Computed values

Q: What does r2SCAN+rVV10 give for MoO2Br2 adsorbed on amorphous TiO2 with 4.1 OH per nm² (1.46 nm² cell) (remark: one patch of a glass that a learned potential made)?
A: The d$_{min}$(Mo_molecule–O_surface) is 2.16 Å, the d$_{min}$(O_molecule–Ti_surface) is 2.20 Å, the d$_{min}$(Br_molecule–Ti_surface) is 3.09 Å, the maximum fractional increase in the molecule's Mo-Br bond length upon adsorption is 10 % and the Bader net charge of the adsorbate is -0.10 e.

Q: What does PBEsol + non-self-consistent spin-orbit coupling on rescaled r2SCAN geometries give for an unsupported 1.46-nm-thick nanosheet with (100) faces, made of cubic PtAl (P2$_{1}$3, cubic) (12 atomic planes, Al/Pt-terminated top and bottom, each cut 0.92 Å above the next Al/Pt plane, 300 K, J ∥ higher-σ in-plane <100> axis) (remark: not checked against measurements)?
A: The ballistic conductance per unit width at E − E$_{F}$ = -0.2 eV is 4.44 G₀/nm, the ballistic conductance per unit width at E − E$_{F}$ = -0.1 eV is 4.90 G₀/nm, the ballistic conductance per unit width at E − E$_{F}$ = +0.1 eV is 4.96 G₀/nm and the ballistic conductance per unit width at E − E$_{F}$ = +0.2 eV is 5.70 G₀/nm.